rhombohedral LaScCS (space group R3m), in the unit cell of YScCS by DFT-HSE06 -> calculated bandgap energy 0.51 eV
trigonal Cd₂ZnTe₃ (space group P3m1), -0.5% equibiaxial strain in (0001) by rMGGAC -> calculated bandgap energy 2.02 eV
monoclinic HgSbP (space group Cm), -0.8% [010] uniaxial strain by HSE06+D3(BJ) -> calculated bandgap energy 0.00 eV
orthorhombic ScGeSe₃ (space group Cmc2₁), +1% equibiaxial strain in (010) by rev-vdW-DF2 -> calculated bandgap energy 0.00 eV